Computed values

- Mo3Si [Pm-3n], Ga on Si's site, rich limits set by the pure elements or spontaneous vacancies, ignoring other compounds: optB86b-vdW on r2SCAN geometries (remark: not checked against measurements) solution energy (Mo-rich, Ga from bulk Ga) -0.70 eV, solution energy (Si-rich, Ga from bulk Ga) 0.53 eV
- GeS$_2$ in non-crystalline form, one CO molecule, most stable site in a single supercell, center 3.59 Å from the nearest unperturbed host atom, shortest guest–host distance d(O–S) = 3.32 Å: r2SCAN on r2SCAN+rVV10 geometries (remark: not checked against measurements; a learned potential made the glass) solution energy (from the free gas, negative if bound) -0.08 eV